Ni3Au2In2(0001) slab [R-3m, no. 166], 13.3 Å thin film by rMS-RPBEl (remark: doubtful: it includes the strain energy of another functional's geometry) → surface energy per unit area 1.08 J/m²
Hf2PdGe2(100) slab [P4/mbm, no. 127], 9.8 Å thin film by HSE12 (remark: doubtful: it includes the strain energy of another functional's geometry) → surface energy per unit area 1.96 J/m²
IrCoNiAl3(010) slab [Amm2, no. 38], 6.2 Å thin film by r2SCAN meta-GGA → surface energy per unit area 2.01 J/m²
LaPtInGa2 [P4/nmm], (100) surface, 8.8 Å film by HSE06 hybrid DFT (remark: doubtful: it includes the strain energy of another functional's geometry) → surface energy per unit area 1.07 J/m²
BaSbAsO6 [P312], (11-20) surface, 10.3 Å film by BEEF-vdW (remark: doubtful: it includes the strain energy of another functional's geometry) → surface energy per unit area 0.80 J/m²
Pd4Ag3(001) slab [I4/mmm, no. 139], 14.0 Å thin film by HSE06 hybrid DFT (remark: doubtful: it includes the strain energy of another functional's geometry) → surface energy per unit area 0.86 J/m²
Hf2NiC(001) slab [Cmcm, no. 63], 5.1 Å thin film by BLYP (remark: doubtful: it includes the strain energy of another functional's geometry) → surface energy per unit area 2.25 J/m²
Zr3Au [P4/mmm], (110) surface, 11.3 Å film by r2SCAN meta-GGA → surface energy per unit area 1.69 J/m²
CaZr5N6 [C2/m], (010) surface, 9.7 Å film by HISS (remark: doubtful: it includes the strain energy of another functional's geometry) → surface energy per unit area 3.43 J/m²
ZrAuIn(11-20) slab [P6_3mc, no. 186], 11.4 Å thin film by PET-OMAD-S (machine-learned potential) → surface energy per unit area 1.47 J/m²
MgCu5(100) slab [C2/m, no. 12], 7.8 Å thin film by PET-OMAD-S (machine-learned potential) → surface energy per unit area 1.85 J/m²
AuSn3Sb [P21/c], (001) surface, 17.8 Å film by r²SCAN+rVV10 (remark: doubtful: it includes the strain energy of another functional's geometry) → surface energy per unit area 0.47 J/m²
Fe4PdNi5 [Pmmm], (110) surface, 4.1 Å film by EAM (force field) → surface energy per unit area 1.54 J/m²
ScRu2Bi [Fm-3m], (110) surface, 4.5 Å film by DFT (PBEsol) → surface energy per unit area 1.47 J/m²
Mn2Fe3Co2(110) slab [C2/m, no. 12], 7.6 Å thin film by MACE-MPA-0 (machine-learned potential) → surface energy per unit area 2.50 J/m²
MgRhIn2(001) slab [Cmcm, no. 63], 4.2 Å thin film by DFT-LDA (remark: doubtful: it includes the strain energy of another functional's geometry) → surface energy per unit area 1.29 J/m²
PtSiS [Pca21], (100) surface, 5.8 Å film by HSE06 hybrid DFT (remark: doubtful: it includes the strain energy of another functional's geometry) → surface energy per unit area 0.50 J/m²
Ti4GaGeN2(11-20) slab [P-6m2, no. 187], 7.5 Å thin film by r2SCAN meta-GGA → surface energy per unit area 2.09 J/m²
Pb3SeTe2(110) slab [P4/nmm, no. 129], 9.6 Å thin film by SCAN+rVV10 (remark: doubtful: it includes the strain energy of another functional's geometry) → surface energy per unit area 0.25 J/m²
V5Cr4Ni(110) slab [P4/mmm, no. 123], 6.1 Å thin film by r2SCAN meta-GGA → surface energy per unit area 3.07 J/m²
AlP(001) slab [P4_2/mnm, no. 136], 3.9 Å thin film by PET-OMat-S (machine-learned potential) → surface energy per unit area 0.73 J/m²
Au2SnSb2 [R-3m], (10-11) surface, 10.6 Å film by MS-B86bl (remark: doubtful: it includes the strain energy of another functional's geometry) → surface energy per unit area 0.69 J/m²
In3Al2NP4(010) slab [Cm, no. 8], 3.9 Å thin film by DFT (PBEsol) → surface energy per unit area 0.65 J/m²
TaNiGe(010) slab [Pnma, no. 62], 5.6 Å thin film by PET-OMat-S (machine-learned potential) → surface energy per unit area 2.19 J/m²